a shorted capacitor of polar (Pca21) Hf0.5Zr0.5O2 (001) between Mo(110) electrodes, 8 cation planes thick, ordered alloy, bcc Mo strained to fit the film, abrupt single-domain model, polarization counted from cubic fluorite, with 1/2 F added for each outermost cation at its top interface, polarized toward the top interface, at the interface that the polarization points away from / r2SCAN+rVV10 (remark: not checked against measurements) / areal density of contacts from the film's Zr to the electrode's Mo 13.9 per nm² / shortest length of contacts from the film's Zr to the electrode's Mo 2.95 Å / mean length of contacts from the film's Zr to the electrode's Mo 3.42 Å